Simulation summary

Formula, Symmetry, Functional, Remark, Squared Drude plasma energy (along a) [eV²], Squared Drude plasma energy (along c) [eV²]
hexagonal SrPt3Al2 intermetallic, P6/mmm, DFT (PBEsol), not checked against measurements; the lattice has imaginary phonons at 295 K in one or more functionals, 10.5, 69.3